First-principles data

With transition-state theory on r²SCAN+rVV10, we obtain for the reaction Ru(EtCp)2 → C14H17Ru* + H* (by C-H scission; Ru(EtCp)2 = bis(ethylcyclopentadienyl)ruthenium) at a full inhibitor layer of (3-aminopropyl)triethoxysilane (bound by APTES → SiC9H22NO3* + ½ H2; 1.3 per nm²) on bare Ru(0001) slab (1.57 nm² cell, gas at 10 Pa) (remark: not checked against measurements; the inhibitors move aside, over an unknown barrier; with estimated vibrations) a Arrhenius activation energy of the reaction from the adsorbed state (250 °C) of 0.43 eV, a log10 of the prefactor of the reaction from the adsorbed state in s⁻¹ (250 °C) of 12.8, a log10 of the rate constant of the reaction from the adsorbed state in s⁻¹ (250 °C) of 8.7, a log10 of the reverse rate constant in s⁻¹ (250 °C) of 4.3 and a log10 of the reaction probability per collision (250 °C) of -1.2.
With transition-state theory on optB88-vdW//r²SCAN+rVV10, we obtain for HfCl4 adsorbed on a full inhibitor layer of benzoic acid (bound by PhCOOH + OH* → C7H5O2* + H2O; 5.0 per nm²), less one molecule per cell, on amorphous HfO2 surface with an OH density of 6.7 nm⁻² (1.19 nm² cell, gas at 10 Pa) (remark: not checked against measurements; one patch of a glass that a learned potential made; with estimated vibrations) a log10 of the equilibrium fractional coverage by the intact molecule, ignoring reactions (250 °C) of -6.9.
With r²SCAN+rVV10, we obtain for the reaction O-[C3H9Si]* + Ni(dmap)2 → O-Ni(dmap)* + [C3H9Si]dmap (Ni(dmap)2 = bis(1-dimethylamino-2-propoxo)nickel) at a full inhibitor layer of (dimethylamino)trimethylsilane (bound by SiMe3(NMe2) + H* → SiC3H9* + C2H7N; 2.8 per nm²) on amorphous SiO2 surface with an OH density of 4.1 nm⁻² (1.45 nm² cell) (remark: one patch of a glass that a learned potential made; the slab has a lower form) a reacting Si-O distance at the transition state (shorter of two) of 1.84 Å, a reacting Si-O distance at the transition state (longer of two) of 2.17 Å, a reacting Ni-O distance at the transition state (shorter of two) of 1.86 Å, a reacting Ni-O distance at the transition state (longer of two) of 1.91 Å and a reacting Ni-N distance at the transition state of 1.95 Å.
With r²SCAN+rVV10, we obtain for bis(ethylcyclopentadienyl)ruthenium adsorbed on a full inhibitor layer of benzaldehyde (bound by benzaldehyde → benzaldehyde*; 2.2 per nm²), less one molecule per cell, on clean (100) surface of TiN (1.78 nm² cell) (remark: not checked against measurements) a molecular adsorption energy (negative if bound) of -1.56 eV.
Calculations on dicarbonyl(methylcyclopentadienyl)(nitrosyl)molybdenum adsorbed on a full inhibitor layer of butanethiol (bound by BuSH → C4H9S* + ½ H2; 6.1 per nm²) on bare W(110) slab (1.48 nm² cell) with transition-state theory on optB88-vdW//r²SCAN+rVV10 (remark: not checked against measurements; with estimated vibrations) yield a log10 of the rate constant of molecular desorption in s⁻¹ (150 °C) of 12.3.
Calculations on the reaction Ru(tmm)(CO)3 → C7H5O3Ru* + H* (by C-H scission, and then H2O leaves to the gas; Ru(tmm)(CO)3 = tricarbonyl(trimethylenemethane)ruthenium) at a full inhibitor layer of 3-hexyne (bound by hexyne + H* → C6H11*; 2.8 per nm²), less one molecule per cell, on wurtzite CoO(0001) with 5.7 bridging OH per nm² (a model of native cobalt oxide) (1.40 nm² cell) with HSE06-D3(BJ)//r²SCAN+rVV10 (remark: not checked against measurements) yield a reaction energy (from the separated reactants to the adsorbed products) of 0.17 eV and a reaction energy (from the separated reactants to the separated products) of 0.91 eV.
With HSE06-D3(BJ)//r²SCAN+rVV10 with a ωB97M-V cluster correction, we obtain for the reaction Si-H* + MoOCl4 → Si-Cl* + MoHOCl3 on Si(110), with one H on each top Si atom (1.25 nm² cell) (remark: not checked against measurements) a reaction energy (from the separated reactants to the separated products) of -0.54 eV.
With transition-state theory on rev-vdW-DF2//r²SCAN+rVV10, we obtain for H2 adsorbed on Cu2O(100) with 5.6 bridging OH per nm² (a model of copper's native oxide), carrying the product of Mo(cht)(CO)3 → Mo(cht)(CO)2* + CO (1.43 nm² cell, gas at 10 Pa) (remark: not checked against measurements; the reference surface relaxed to a lower form) a log10 of the equilibrium fractional coverage by the intact molecule, ignoring reactions (250 °C) of -7.4.
With transition-state theory on rev-vdW-DF2//r²SCAN+rVV10, we obtain for the reaction [C4H7O2]* + Hf(NMe2)4 → NMe2* + [C4H7O2]Hf(NMe2)3* (Hf(NMe2)4 = tetrakis(dimethylamido)hafnium) at a full inhibitor layer of butanoic acid (bound by nPrCOOH → C4H7O2* + ½ H2; 6.1 per nm²), less one molecule per cell, on bare Cu(111) slab (1.48 nm² cell, gas at 10 Pa) (remark: not checked against measurements; a product has no bond to the surface, and might desorb; with estimated vibrations) a log10 of the net rate per site in s⁻¹, ignoring competing reactions (150 °C) of -34.3, a log10 of the net rate per site in s⁻¹, ignoring competing reactions (250 °C) of -28.8 and a log10 of the net rate per site in s⁻¹, ignoring competing reactions (350 °C) of -25.0.
Calculations on H2 adsorbed on a full inhibitor layer of pyridine (bound by pyridine → C5H4N* + ½ H2; 4.6 per nm²) on bare Mo(110) (1.54 nm² cell) with r²SCAN+rVV10 yield a shortest distance from the molecule's H to the surface's C of 2.88 Å and a net Bader charge of the adsorbed molecule of 0.00 e.
With transition-state theory on HSE06-D3(BJ)//r²SCAN+rVV10, we obtain for the reaction Mo(C6H6)(C6H6·H)* + H2 → MoH(C6H6)(C6H6·H)* + H* (with that H on an atom that held the fragment) on β-Si3N4(0001) with 6.0 OH and 6.0 NH per nm², carrying the product of O-H* + Mo(C6H6)2 → O-Mo(C6H6)(C6H6·H)* (1.50 nm² cell, gas at 10 Pa) (remark: not checked against measurements; a by-product's leaving isn't counted; a higher saddle may lie on the way; a lower path may exist; a product has no bond to the surface, and might desorb; other bonds change too; the product can fall back, so it assumes a further step that takes 1 s; the slab has a lower form; with estimated vibrations) a log10 of the net rate per site in s⁻¹, ignoring competing reactions (150 °C) of -8.2, a log10 of the net rate per site in s⁻¹, ignoring competing reactions (250 °C) of -6.1, a log10 of the net rate per site in s⁻¹, ignoring competing reactions (350 °C) of -6.1 and a log10 of the net rate per site in s⁻¹, ignoring competing reactions (450 °C) of -6.8.
With ωB97M-V//r²SCAN+rVV10, we obtain for the reaction Ru(PhEt)(Et-chd) → Ru(PhEt)* + Et-chd (Ru(PhEt)(Et-chd) = (1-ethyl-1,4-cyclohexadiene)(ethylbenzene)ruthenium) on amorphous Al2O3 with 7.2 F per nm² (1.11 nm² cell) (remark: r2SCAN+rVV10 missed its lab check on barriers; a higher saddle may lie on the way; a lower path may exist; crowded by its periodic images; one patch of a glass that a learned potential made; the saddle may be that of another motion; the slab has a lower form) an activation barrier (from the adsorbed state) of 2.15 eV and a transition-state energy (relative to the separated reactants) of 0.62 eV.
Calculations on the reaction [C2H3O2]* + Hf(NMe2)4 → NMe2* + [C2H3O2]Hf(NMe2)3* (Hf(NMe2)4 = tetrakis(dimethylamido)hafnium) at a full inhibitor layer of acetic acid (bound by AcOH → C2H3O2* + ½ H2; 7.2 per nm²), less one molecule per cell, on bare Pt(111) slab (1.67 nm² cell, gas at 10 Pa) with transition-state theory on optB88-vdW//r²SCAN+rVV10 (remark: not checked against measurements; from a constrained structure, not a true saddle; with estimated vibrations) yield a log10 of the rate constant of the reaction from the adsorbed state in s⁻¹ (250 °C) of -23.5.
With r²SCAN+rVV10, we obtain for the reaction Mo(C6H6)2 → C12H11Mo* + H* (by C-H scission, and then H2O leaves to the gas, taking the surface's OH with it) on amorphous MoO3 with 4.1 OH/nm² (model of the native oxide on Mo) (1.46 nm² cell) (remark: not checked against measurements; a structure isn't fully relaxed; one patch of a glass that a learned potential made; other bonds change too) a reaction energy (from the separated reactants to the separated products, with the surface annealed) of -0.89 eV.
Calculations on the reaction Zr(NMe2)4 → Zr(NMe2)3* + NMe2* (Zr(NMe2)4 = tetrakis(dimethylamido)zirconium) at a full inhibitor layer of acetylacetone (enol) (bound by Hacac + OH* → C5H7O2* + H2O; 3.0 per nm²) on m-ZrO2(-111) hydroxylated with 4.5 bridging OH nm⁻² (1.33 nm² cell, gas at 10 Pa) with transition-state theory on ωB97M-V//r²SCAN+rVV10 (remark: not checked against measurements; from a constrained structure, not a true saddle; the final products' energy is unknown; with estimated vibrations) yield a log10 of the net rate per site in s⁻¹, ignoring competing reactions (150 °C) of -41.5, a log10 of the net rate per site in s⁻¹, ignoring competing reactions (250 °C) of -35.2 and a log10 of the net rate per site in s⁻¹, ignoring competing reactions (350 °C) of -30.9.